First-principles data

| compound | symmetry | functional | remark | result |
|---|---|---|---|---|
| ZnAu2Sr2Si5 | #38 | DFT-LDA | - | E_f -0.44 eV atom⁻¹ |
| IrBaGeO6 | #149 | PBEsol+SOC | not the ground state | mean density of states in a window of roughly ±0.2 eV centred on E_F 0.448 states/eV per atom; largest local magnetic moment (spin contribution) 0.657 μB; magnitude of the largest atomic orbital magnetic moment 0.180 μB |
| In3Pd2 | #164 | r2SCAN meta-GGA | - | mean density of states in a window of roughly ±0.2 eV centred on E_F 0.280 states/eV per atom; intraband plasma frequency ω_p (isotropic average) 5.779 eV; Drude plasma frequency for light polarized in the basal plane 6.179 eV; c-axis Drude plasma frequency 4.880 eV; directionally averaged resistivity–mean free path product 14.95 10⁻¹⁶ Ω m²; basal-plane ρλ 13.41 10⁻¹⁶ Ω m² |
| Al5InP3Sb3 | #156 | DFT (PBEsol) | - | bulk modulus K 61 GPa |